TiMoB$_4$ [P6/mmm, hexagonal], compare: mixture
functional: PBEsol against the same mixture
PBEsol energy relative to the mixture of competing phases: 56 meV atom⁻¹

hexagonal PdTe, compare: mixture
functional: PBEsol against the same mixture
PBEsol energy relative to the mixture of competing phases: 2 meV atom⁻¹

YZr$_3$Si$_4$ [Pmma, orthorhombic], compare: mixture
functional: PBEsol against the same mixture
PBEsol energy relative to the mixture of competing phases: 31 meV atom⁻¹

TaOs3SiB [P-62m], compare: mixture
functional: PBEsol against the same mixture
PBEsol energy relative to the mixture of competing phases: 45 meV atom⁻¹